Simulation summary

compound & system & functional & remark & WF of the uncoated surface [eV] \\
\hline
bare RuAl(110) & ordered monolayer of the carboxylic acid C3H6O2 (R-COOH → RCOO* + ½ H2, R = ethyl), 5.32 molecules per nm², 2 per cell & optB88-vdW on rev-vdW-DF2 geometries & not checked against measurements; r2SCAN+rVV10's magnetism here may be an artefact; noisy by about 0.05 eV & 4.92 \\
pristine (111) facet of Al & ordered monolayer of the thiol C7H8S (R-SH → RS* + ½ H2, R = benzyl), surface density 3.63 molecules per nm², 1 in each cell & rev-vdW-DF2 & not checked against measurements & 4.25 \\
pristine (111) facet of Ir & ordered monolayer of the carboxylic acid C13H26O2 (R-COOH → RCOO* + ½ H2, R = dodecyl), surface density 3.93 molecules per nm², 1 in each cell & optB88-vdW on rev-vdW-DF2 geometries & not checked against measurements; noisy by about 0.05 eV & 5.77 \\
pristine (0001) facet of Ti & ordered monolayer of the thiol C4H10S (R-SH → RS* + ½ H2, R = butyl), surface density 3.85 molecules per nm², 2 in each cell & BEEF-vdW on rev-vdW-DF2 geometries & not checked against measurements; r2SCAN+rVV10's magnetism here may be an artefact & 4.53 \\
pristine (111) facet of Au & ordered monolayer of the phosphonic acid C11H23O3P (R-PO(OH)2 → RPO3H* + ½ H2, R = undec-10-enyl), surface density 4.58 molecules per nm², 1 in each cell & optB88-vdW on rev-vdW-DF2 geometries & not checked against measurements; noisy by about 0.05 eV; without the herringbone reconstruction & 5.46 \\
bare RuO2(110) surface & ordered monolayer of the phosphonic acid C6H7O3P (R-PO(OH)2 → RPO3H* + H*, R = phenyl, H* on a surface anion), surface density 5.1 molecules per nm², 2 in each cell & BEEF-vdW on rev-vdW-DF2 geometries & not checked against measurements; r2SCAN+rVV10's magnetism here may be an artefact & 5.78 \\
pristine (111) facet of Pt & ordered monolayer of the sulfonic acid C8H18O3S (R-SO3H → RSO3* + ½ H2, R = octyl), surface density 5 molecules per nm², 1 in each cell & rev-vdW-DF2 & not checked against measurements & 5.98 \\
pristine (111) facet of Ag & ordered monolayer of the thiol C11H24OS (R-SH → RS* + ½ H2, R = 11-hydroxyundecyl), surface density 4.63 molecules per nm², 1 in each cell & r2SCAN+rVV10 on rev-vdW-DF2 geometries & not checked against measurements & 4.53 \\